With phonons alone in r2SCAN, at 300 K, we obtain for DyMg2Rh3 (P4/mmm) an electron MFP at 300 K from r²SCAN of 22.1 nm. Calculations on NaMg2Bi2 (C2/m) (start: r²SCAN) with G0W0 from r2SCAN yield a G0W0 electron lifetime at 2 eV of 23.0 fs, a G₀W₀ IMFP for 2 eV electrons of 11.8 nm, a G0W0 quasiparticle lifetime of holes 2 eV below the Fermi level of 6.1 fs, a G0W0 hole inelastic mean free path at 2 eV of 2.9 nm and a G₀W₀ IMFP for 5 eV electrons of 2.3 nm.